Simulation summary

rutile-structured TiO2 with Ti-site co-substitution of 2 In and 2 Ta per 8-f.u. supercell, lowest arrangement found, stress-free, space group Ima2, the ideal rutile cell's axes a ≤ b
functional: DFT-PBEsol
remark: the same calculation in PBEsol on the r2SCAN+rVV10 structure missed its lab check
ion-clamped dielectric constant in the a direction: 5.89
optical dielectric constant along the b axis: 5.89
ε∞ (E ∥ c): 6.64

rutile TiO2 with 2 Ti replaced by Al and 1 oxygen vacancy in a supercell of 12 formula units, one quasi-random cell, stress-free, space group P1, the ideal rutile cell's axes a ≤ b, single domain at 0 K and fixed strain
functional: DFT (LDA)
remark: the same calculation in r2SCAN+rVV10 missed its lab check; the cell is polar, so this may be a frozen ferroelectric's response; undoped rutile TiO2 comes out much too soft
orientationally averaged static dielectric constant: 125
static dielectric constant ε0 in the a direction: 120
b-axis static k value: 118
c-axis static dielectric constant: 138

non-crystalline In–Ga–Zn oxide with [In]:[Ga]:[Zn] = 1:3:6, H atom (neighbours Zn at 1.76 Å (which has 4 O), Zn at 1.81 Å (3 O), Zn at 2.11 Å (4 O); nearest O at 2.32 and 2.52 Å) with the most spin in its sphere at interstitial H (charge 0; as H on metal; nearest metals Zn at 1.8 Å, Zn at 1.8 Å, Zn at 2.1 Å, Zn at 2.4 Å and Ga at 3.0 Å)
functional: LAK on r2SCAN geometries
remark: a learned potential made the glass; the structure isn't a minimum in HSE06; this form is never the stable one in HSE06
¹H Fermi contact hyperfine coupling: 550 MHz
principal value of A(¹H) with the smallest magnitude: 548 MHz
A_mid(¹H) (hyperfine principal value of intermediate magnitude): 550 MHz
largest-magnitude principal value of the ¹H hyperfine tensor: 552 MHz

bixbyite In2O3(111) with a bridging hydroxyl coverage of 3.4 OH/nm², reaction OH* + EtSH → SEt* + H2O (surface group's replacement), in-plane supercell area 1.78 nm²
functional: r2SCAN+rVV10
remark: not checked against measurements
adsorption energy of the reactant before it reacts (negative values mean binding): -0.88 eV
energy of reaction between isolated reactants and isolated products: -0.68 eV
reaction energy ΔE, separated reactants → adsorbed products (before desorption): -1.48 eV
E_des (product): 0.80 eV

a parallel bilayer of MoSe2 in AbA BcB stacking, at +1% biaxial strain, sites lettered from the bottom, anions in capitals
functional: rev-vdW-DF2
remark: not checked against measurements; sensitive to the choice of valence shells
vdW gap d_vdW (atomic plane to atomic plane): 3.133 Å

gas-phase reaction Hf(N(CH3)2)3Cp + Si(OH)(NH2)3 → Hf(OSi(NH2)3)(N(CH3)2)3 + CpH, second reactant: a molecular model of a silanol on nitride; surface modeled: silicon nitride
functional: transition-state theory with Eckart tunneling on ωB97M-V//ωB97X-D3(BJ)
remark: not checked against measurements; another of the model's groups binds in the highest saddle, which may lie too low
log10 rate constant (cm3 molecule-1 s-1, 100 °C, high-P limit): -20.1
log10 rate constant (cm3 molecule-1 s-1, 200 °C, high-P limit): -19.6
log10 rate constant (cm3 molecule-1 s-1, 300 °C, high-P limit): -19.2
log10 rate constant (cm3 molecule-1 s-1, 400 °C, high-P limit): -18.9

atomic Rh adsorbed on Rh(111) precovered with 9.9 AlCl per nm², slab cell with a surface area of 1.01 nm²
functional: optB88-vdW//rev-vdW-DF2
remark: the same calculation in rev-vdW-DF2 missed its lab check on clean surfaces
ΔEf (reference: Rh(s)): 0.53 eV
ΔΔE_ads vs. clean surface (positive = weaker binding): -0.94 eV

CuAu-type In0.5Ga0.5As, As self-interstitial (As(i)), alternating In and Ga (001) planes (real alloy largely random), charge state +1
functional: DFT-r2SCAN
remark: such values missed their lab check, which had only other elements; one k-point can split like atoms by about 0.3 eV
initial-state Ga 2p core-level binding energy shift relative to the pristine crystal for an atom 1.1 Å from the defect center: 0.14 eV
initial-state In 3d core-level binding energy shift relative to the pristine crystal for an atom 3.7 Å from the defect center: 0.35 eV
initial-state In 3d BE shift vs. the perfect crystal (avg. of 2 atoms, 4.1 Å from defect center): 0.41 eV
initial-state Ga 2p core-level binding energy shift relative to the pristine crystal for an atom 4.2 Å from the defect center: 0.08 eV
initial-state In 3d core-level binding-energy shift relative to the perfect crystal (single atom 4.3 Å from the defect center, lower value of the 2 inequivalent sites at that distance): 0.14 eV
initial-state ΔEB(In 3d) w.r.t. perfect crystal (one atom at r = 4.3 Å from defect center, higher-valued of 2 site types at this r): 0.20 eV

B1 zirconium(IV) carbide
functional: optB88-vdW//rev-vdW-DF2
remark: not checked against measurements
enthalpy of formation at 298 K (harmonic approximation): -0.997 eV atom⁻¹

Sc-substituted wurtzite GaN (16.7% cation-site substitution), (0001) film, +2% epitaxial strain, one Ga40Sc8N48 SQS supercell
functional: DFT (LDA)
remark: not checked against measurements
a-axis lattice constant: 3.272 Å
c-axis lattice parameter: 5.075 Å

monoclinic (P21/c) HfO2 with Zr on 75% of the cation sites, with the dopants filling adjacent cation planes in turn, normal to the polar phase's b axis, stress-free, Zr24Hf8O64 cell
functional: DFT-PBEsol
remark: not checked against measurements
average high-frequency dielectric constant ε∞: 5.22

CH3CHCH3(a) → CH3CCH3(a) + H(a) on CoSi(100)-Co/Si
functional: optB88-vdW//rev-vdW-DF2
remark: the same calculation in rev-vdW-DF2 missed its lab check
forward barrier Ea,fwd, referenced to the adsorbed reactant: 0.52 eV